Formula; Symmetry; System; Method; Result
ZnPtO3; R3c; -; hybrid DFT (HSE06); "density 9.781 g/cm³; mean distance to the nearest neighbour 1.984 Å; lattice constant a 5.192 Å; lattice constant c 13.46 Å; mean distance from Zn to its 6 nearest neighbours 2.120 Å"
PtAlSi; F4̄3m; on the lattice of PtGaSi; hybrid DFT (HSE06); "density of states within about 0.2 eV of the Fermi level 0.290 states/eV per atom; mean Fermi velocity 10.51 10⁵ m/s"